Crystal; Space group; Functional; Compression modulus [GPa]; experimental value
cubic lanthanum hexaboride (LaB6); Pm-3m, cubic; r2SCAN; 181; bulk modulus = 170 GPa (200 K, from elastic constants)
orthorhombic Cu2SnSr2; Immm, orthorhombic; r2SCAN; 48; -